Task: estimate the DFT (r2SCAN) result for Hf3BeBN2 in R3m.
Answer: formation energy per atom -1.43 eV/atom

Q: What does DFT (r2SCAN) give for AgMg2B3 in R-3m?
A: The formation energy per atom is -0.15 eV/atom.

Q: What does hybrid DFT (HSE06) give for hollandite-type V4KO8?
A: The formation energy per atom is -2.59 eV/atom.

Task: estimate the hybrid DFT (HSE06) result for Cu4Al4Si7P12Se4 in P-4.
Answer: formation energy per atom -0.46 eV/atom

Q: What does r2SCAN+U give for FeAlO3 in R3c?
A: The formation energy per atom is -2.52 eV/atom.

Q: What does DFT (r2SCAN) give for VNbTiO6 in Cm?
A: The formation energy per atom is -3.00 eV/atom.

Q: What does hybrid DFT (HSE06) give for PdCs2Te in Cmcm?
A: The formation energy per atom is -0.84 eV/atom.

Q: What does DFT (r2SCAN) give for Be4HgTeSe3 in Cm?
A: The formation energy per atom is -0.65 eV/atom.

Q: What does r2SCAN+rVV10 give for SnRbH3 in R3m?
A: The formation energy per atom is -0.08 eV/atom.

Q: What does DFT (r2SCAN) give for Y3CaSe4 in Pm-3m?
A: The formation energy per atom is -2.08 eV/atom.

Task: estimate the DFT (LDA) result for Cr3S4-type Co3Se4.
Answer: formation energy per atom -0.37 eV/atom
In experiments on Co0.75Se (alloy), the formation enthalpy is -54.5 kJ/mol (298.15 K, recalculated from high-temperature measurements).

Task: estimate the DFT (r2SCAN) result for V2Nb in P6_3/mmc.
Answer: formation energy per atom -0.06 eV/atom

Q: What does r2SCAN+rVV10 give for delafossite ScAgO2 in R-3m?
A: The formation energy per atom is -2.53 eV/atom.

Q: What does DFT (r2SCAN) give for BeCr3N in Cmcm?
A: The formation energy per atom is -0.23 eV/atom.

Task: estimate the r2SCAN+rVV10 result for SnZn2BeP2Te2 in P-4m2.
Answer: formation energy per atom -0.37 eV/atom

Task: estimate the DFT (r2SCAN) result for Pd5BH4 in R-3m.
Answer: formation energy per atom -0.10 eV/atom